With r2SCAN+rVV10, we obtain for an antipolar Pbca Hf0.5Zr0.5O2 (010) slab in vacuum (6 cation layers) (indexed with a = 10.0 Å, b = 5.2 Å, c = 5.1 Å, alternating Hf/Zr layers, coverage of 2 H2O per 51 Å² surface cell on each side) (remark: not checked against measurements) an energy relative to the bulk monoclinic (P21/c) phase and free H2O at 0 K of 172.0 meV per cation and an energy of the crystal that it was cut from relative to the bulk monoclinic (P21/c) phase of 21.6 meV per cation.

Calculations on a free-standing ZrO2 slab (parent phase: monoclinic P21/c, orientation: (010), cation layers: 6) (after adsorption of 1 H2O per 27 Å² on each of the two surfaces) with one-shot HSE06 on r2SCAN+rVV10 orbitals and geometries (remark: not checked against measurements) yield an energy relative to the bulk monoclinic (P21/c) phase and free H2O at 0 K of 173.3 meV per cation.